According to r²SCAN on r²SCAN+rVV10 geometries, free-standing TiO2 in the rutile structure (P42/mnm, (100) slab, thickness = 6 cation layers) (3 adsorbed NH3 per face in a 2×2 cell (54 Å²)) (remark: not checked against measurements; these methods wrongly put other TiO2 phases below rutile) has a total energy minus the energies of bulk rutile (P42/mnm) and isolated NH3 at 0 K of 14.1 meV per cation.